Calculated properties

bare (-111) surface of monoclinic HfO<sub>2</sub>, Cl atom (in Cl3Zr; bonded to Zr, and to Hf of the surface; one of 2 alike) of the adsorbed product of the step ZrCl4 → ZrCl3* + Cl*, coverage 0.76 per nm² by HSE06 ΔSCF on r²SCAN+rVV10 geometries (remark: not checked against measurements; the product may have lower forms) → Cl 2p3/2 binding energy minus that of Cl bonded to Zr in gaseous ZrCl<sub>4</sub> -1.54 eV
rutile SnO<sub>2</sub>, N<sub>O</sub>–In<sub>Sn</sub> center, charge +3, spin 1/2, about C1 symmetry, nucleus: Sn with 6 O at 2.00 to 2.24 Å, 3.16 Å from the atom with the most spin by DFT-HSE06 → spin-up minus spin-down electron count in the atom's Voronoi cell 0.011 electrons, s contribution to the site's PAW-sphere spin magnetisation 0.005 electrons, PAW-sphere p spin population of the atom 0.007 electrons, d-projected spin magnetization within the atom's PAW sphere 0.005 electrons
a Ge dangling bond (backed by two Ge and one O) near the interface of Al2O3 on Ge(001), 0.9 Å into the Ge from interface 1, the upper (001) face of Ge against Al2O3, total charge 0, reaction: Ge• + H2 → Ge-H + H by DFT-r2SCAN (remark: one path at one site in one model; not checked against measurements) → ΔE of reaction, isolated reactants to isolated products 1.55 eV
reaction Ti(CH3)Cl3* → Ti(CH2)Cl3* + H* on Al-terminated γ-TiAl(110) precovered with 3.7 CH3CH(CH2)CH3 per nm², 1.37 nm² cell by harmonic transition-state theory on optB88-vdW//rev-vdW-DF2 (remark: the same calculation in rev-vdW-DF2 missed its lab check on clean surfaces' barriers; the barrier may be too high, as the path starts above the reactants' lowest state; the surface itself rearranges; the layer rearranges into a higher form than its reference, and a lower one may exist; may include a further rebuilding of the surface; any barrier to entering the layer is left out; may be too fast, as any rise to the separated fragments isn't counted) → common logarithm of the reaction probability per surface collision from the gas phase at 300 °C, layer blocking not included -5.6
BiSbTe<sub>3</sub> (P2/m), Ta<sub>i</sub>, an ordered alloy by DD-RSH-CAM (remark: an unsure finite-size correction; a lower state may be missing; a charge may not be stable; this method missed its lab check on levels) → ZPL energy for hole capture by the +2 charge state 0.26 eV, Franck–Condon shift for hole capture at charge +2 0.11 eV
a CuInP2S6-type monolayer of CuBiP2S6, relaxed from a polar start, dipole pointing up by DFT-r2SCAN (remark: the same calculation in r2SCAN+rVV10 missed its lab check; another form is lower than the polar one) → signed offset of the mobile cation above the layer's midplane 1.386 Å
reaction CH<sub>3</sub>N(CH<sub>3</sub>)CHC(CH<sub>3</sub>)O* → N(CH<sub>3</sub>)<sub>2</sub>* + CH<sub>3</sub>C(CH)O* on Al/Cu-terminated η2-CuAl(001) (axes b < c < a) by RPBE//rev-vdW-DF2 → reaction barrier measured from the adsorbed reactant 0.56 eV
the first transition state in the aqueous cleavage of the Ga-N bond of GaCl2(H2O)-NHGa(OH)2(H2O) (a cluster model of GaN) by HCl, 3 further explicit waters, etchant at 1 mol/L, its parts already together, a path on which the metal first binds the new group; at this point: Ga-Cl forms by B3LYP-D4/C-PCM → length of the Ga–N bond to the leaving group 1.962 Å, magnitude of the imaginary vibrational frequency 89 1/cm, incipient Ga–Cl bond length 2.829 Å, angle between the incoming and leaving groups at the reaction center 82 deg